With r²SCAN, we obtain for B2FeMnW (space group Cmmm) (remark: doubtful: it includes the strain energy of another functional's geometry) an enthalpy of mixing ΔH_mix from the P4/mbm end members Mn2FeB2 and W2FeB2 of 60.99 meV atom⁻¹.